Computed values

crystal & space group & method & result \\
\hline
SbP & P2$_1$, No. 4 & PBE+D3(BJ) & highest Γ-point phonon frequency of the simulation cell 290.5 cm-1 \\
Zn$_2$SO & P$\bar{4}$m2, No. 115 & DFT (LDA) & highest Γ-point phonon frequency of the simulation cell 457.2 cm-1 \\
Si$_5$Ge$_3$ & P$\bar{4}$3m, No. 215 & GFN1-xTB (tight binding) & highest Γ-point phonon frequency of the simulation cell 411.4 cm-1; mixing energy relative to Ge and Si in the Fd$\bar{3}$m structure -67.07 meV/atom \\
Na$_2$Bi$_2$SeS$_3$ & Imm2, No. 44 & SevenNet-l3i5 (machine-learned potential) & highest Γ-point phonon frequency of the simulation cell 199.5 cm-1 \\
PbSnSTe & Cm, No. 8 & SevenNet-0 (machine-learned potential) & highest Γ-point phonon frequency of the simulation cell 154.3 cm-1 \\
SeS$_2$ & C2, No. 5 & PBE+D3(BJ) & highest Γ-point phonon frequency of the simulation cell 417.4 cm-1; mixing energy relative to Se and S in the P3121 structure 27.36 meV/atom \\
rock-salt MgSe & - & DFT-PBE & highest Γ-point phonon frequency of the simulation cell 206.4 cm-1 \\
luzonite-type AlGa$_3$As$_4$ & - & PBEsol+D3(BJ) & highest Γ-point phonon frequency of the simulation cell 371.1 cm-1; GaAs–AlAs mixing energy (F$\bar{4}$3m endmembers as reference) 2.878 meV/atom \\